formula  case  functional  remark  result
bare Ru(0001)  inhibitor layer of C6H6 (bound by C6H6 → C6H6*), 1.57 nm² cell  optB88-vdW//r²SCAN+rVV10  r2SCAN+rVV10 missed its lab check on layers' densities and losses  mean reaction energy of the molecules added between 0 and 0.6 per nm² -2.21 eV; mean reaction energy of the molecules added between 0.6 and 1.3 per nm² -1.93 eV; mean reaction energy of the molecules added between 1.3 and 1.9 per nm² -1.69 eV; mean reaction energy of the molecules added between 1.9 and 2.5 per nm² -1.54 eV
Cu native-oxide surrogate, Cu₂O(100) with 5.6 bridging OH per square nanometer  inhibitor layer of butylphosphonic acid (bound by BuPO3H2 + OH* → PC4H10O3* + H2O), 1.43 nm² cell  optB88-vdW//r²SCAN+rVV10  r2SCAN+rVV10 missed its lab check on layers' densities and losses  mean reaction energy of the molecules added between 0 and 0.7 per nm² -0.97 eV; mean reaction energy of the molecules added between 0.7 and 1.4 per nm² -1.55 eV; mean reaction energy of the molecules added between 1.4 and 2.1 per nm² -1.13 eV; mean reaction energy of the molecules added between 2.1 and 2.8 per nm² -1.56 eV; mean reaction energy of the molecules added between 2.8 and 3.5 per nm² -1.49 eV; mean reaction energy of the molecules added between 3.5 and 4.2 per nm² -1.48 eV
amorphous SiO₂ after drying, with exposed, strained Si and a free OH coverage of 1.4 per nm²  inhibitor layer of (dimethylamino)trimethylsilane (bound by SiMe3(NMe2) → SiC3H9* + C2H6N*, opening a bond of the surface), 1.45 nm² cell  ωB97M-V//r²SCAN+rVV10  r2SCAN+rVV10 missed its lab check on layers' densities and losses; one more molecule would fit; one patch of a glass that a learned potential made; the slab has a lower form  mean reaction energy of the molecules added between 0 and 0.7 per nm² -3.63 eV; mean reaction energy of the molecules added between 0.7 and 1.4 per nm² -1.77 eV
clean Cu(111) surface  inhibitor layer of trimethylamine (bound by NMe3 → C3H8N* + ½ H2), 1.48 nm² cell  RPBE//r²SCAN+rVV10  r2SCAN+rVV10 missed its lab check on layers' densities and losses; this layer may not form  mean reaction energy of the molecules added between 0 and 0.7 per nm² 1.33 eV; mean reaction energy of the molecules added between 0.7 and 1.3 per nm² 1.54 eV; mean reaction energy of the molecules added between 1.3 and 2 per nm² 1.51 eV